Calculated properties

r²SCAN gives KBS2O8 (P4/ncc) a high-frequency dielectric constant of 2.37, an ionic dielectric constant of 2.71, a RI of 1.54, a n_max − n_min of 0.026, a below-gap reflectance of 0.045 and a clamped-ion polarisability of 11.3 Å³ per formula unit.